optB88-vdW//rev-vdW-DF2 run on surface reaction Ru(cyclo[CCHCHCHCHCH])(chd)(ads) → Ru(chd)(ads) + cyclo[CCHCHCHCHCH](ads) on Ru(101̄1), chd: 1,3-cyclohexadiene (remark: this method puts whole depositions too far uphill) finished: ΔE_rxn (species adsorbed separately) = -0.17 eV
rev-vdW-DF2 run on surface reaction CH₃OH(ads) + I(ads) → CH₃O(ads) + HI(ads) on Mo(321) (remark: not checked against measurements) finished: ΔE_rxn (species adsorbed separately) = 0.74 eV